With RPBE on r2SCAN geometries, we obtain for interstitial Mo in NiSi2 in Fm-3m (remark: not checked against measurements) a solution energy of Mo relative to bulk Mo of 0.03 eV.